Calculated properties

## 4H-SiC, substitutional Ba on the Si site (Ba_Si), 4H polytype, quasicubic silicon site, -2 charge state
hybrid DFT (HSE06) results
remark: from a small supercell, whose images affect the defect strongly
interatomic separation r(Ba-C) for the 3 C atoms closest to Ba: 2.37 angstrom
Ba–C bond-stretching force constant (3 nearest C neighbours): 10.2 eV/Å²
4th shortest Ba–C interatomic distance: 2.45 angstrom
Ba–C stretching force constant for the 4th nearest C atom: 8.8 eV/Å²